CsAuSnSe3 (C2/m) / hybrid DFT (HSE06) / theoretical band gap 1.9 eV
SrMoO₄ (strontium molybdate) (No. 14) / hybrid DFT (HSE06) / theoretical band gap 5.8 eV